r²SCAN run on PtKGe2 in Cmcm finished: DOS(E_F) (with SOC) = 0.36 per eV per atom
r²SCAN+U run on VTiO4 in Cm finished: effective mass of electrons along the crystallographic b axis = 0.95 m0, electron effective mass at 4° from the c axis = 1.5 m0, effective mass of conduction electrons along a direction inclined 4° to the reciprocal lattice vector a* = 38 m0
r²SCAN+U run on SnCrNaF6 in P-31c finished: on-site magnetic moment m_Cr = 2.42 Bohr magnetons
r²SCAN+U run on Pu2InKCl8 in P2/m finished: max. atomic-sphere spin moment m_s = 4.70 Bohr magnetons
r²SCAN run on BaMnCoAs2 in I-4m2 finished: D(E_F) = 0.14 per eV per atom
r²SCAN run on NbTi4N4 in I4/m finished: mean Bader basin volume V_Bader of Ti = 8.8 Å³, mean Bader basin volume V_Bader of Nb = 16.3 Å³, mean Bader basin volume V_Bader of N = 11.1 Å³
r²SCAN+rVV10 run on Ba(OH)I·4H2O in P-1 finished: mean Bader basin volume V_Bader of Ba = 23.9 Å³, mean Bader basin volume V_Bader of O = 17.4 Å³, mean Bader basin volume V_Bader of H = 2.3 Å³, mean Bader basin volume V_Bader of I = 53.0 Å³
r²SCAN run on LaPd4Si12 in Im-3 finished: 3p orbital population per Si atom (occupied states) = 2.6, band center ε_3p − E_F of occupied Si states = -3.33 eV
r²SCAN run on BaLiKH4 in Cmcm finished: average Bader charge of K = 0.78 e, average Bader charge of Li = 0.87 e, average Bader charge of Ba = 1.40 e, average Bader charge of H = -0.76 e
r²SCAN run on IrCr3Nb2 in P63/mmc finished: ρλ along the worst axis = 33.3 ×10⁻¹⁶ Ω m²
r²SCAN+U run on Fe5Bi4LaO15 in P1 finished: ΔH_f = -1.79 eV/atom
r²SCAN run on Al3Ag5La2 in P-4m2 finished: ρλ along the worst axis = 27.8 ×10⁻¹⁶ Ω m²
r²SCAN run on CaNaHCl2 in P4/nmm finished: average Bader charge of Na = 0.87 e, average Bader charge of Ca = 1.56 e, average Bader charge of H = -0.73 e, average Bader charge of Cl = -0.86 e
HSE run on ZnLiNaF4 in Cmcm finished: theoretical energy band gap = 7.32 eV
r²SCAN run on NiFe2Si in I4/mmm finished: average Bader charge of Fe = 0.23 e, average Bader charge of Ni = -0.43 e, average Bader charge of Si = -0.02 e
r²SCAN run on IrMg8 in I4/mmm finished: 400–700 nm absorption cross section per volume of a sphere in water in the small-particle limit = 12 μm²/μm³, 700–1350 nm absorption cross section per volume of a sphere in water in the small-particle limit = 3.5 μm²/μm³
r²SCAN run on Ir2RhMgB in P4/mmm finished: nearest-neighbour bond length d(Ir–B) = 2.04 Å, nearest-neighbour bond length d(Rh–B) = 2.04 Å, nearest-neighbour bond length d(Mg–Ir) = 2.89 Å
r²SCAN run on CuLuCaSeS2 in Cmcm finished: main component V_zz of the EFG tensor at Ca = -1.48 ×10²¹ V/m², η of the EFG at Ca = 0.74, abs(C_Q) for Ca = 1.46 MHz, highest Ca NQR frequency = 0.294 MHz, main component V_zz of the EFG tensor at Lu = 8.28 ×10²¹ V/m², η of the EFG at Lu = 0.33
r²SCAN + SOC run on terlinguaite (Hg2OCl) finished: valence-band spin-splitting energy = 0.00 meV, spin-splitting coefficient α_VB = 0.00 eV Å, conduction-band spin splitting = 0.00 meV, k-linear conduction-band spin-splitting coefficient = 0.00 eV Å
r²SCAN run on Ni2HfGe in P63/mmc finished: plasma energy = 3.87 eV, √⟨v_F²⟩ = 3.23 ×10⁵ m/s, ρ_0λ product = 13.1 ×10⁻¹⁶ Ω m², min. plasma freq. = 2.40 eV, maximum plasma frequency = 4.42 eV, product of resistivity and electron mean free path along the most favourable axis = 11.2 ×10⁻¹⁶ Ω m²
HSE run on RbN2H6Se in C2/c finished: theoretical energy band gap = 0.00 eV
r²SCAN+U run on Sn2CrSr3O9 in C2/m finished: m_e* = 3.20 m0
r²SCAN run on Mn4AgSe8 in F-43m finished: 11 component of the elastic stiffness tensor in Voigt notation = 63.6 GPa, 12 component of the elastic stiffness tensor in Voigt notation = 41.2 GPa, 44 component of the elastic stiffness tensor in Voigt notation = 20.0 GPa
r²SCAN run on La2Co3Ge5 in Ibam finished: 4s orbital population per Ge atom (occupied states) = 1.4, band center ε_4s − E_F of occupied Ge states = -8.70 eV, 4p orbital population per Ge atom (occupied states) = 2.8, band center ε_4p − E_F of occupied Ge states = -3.28 eV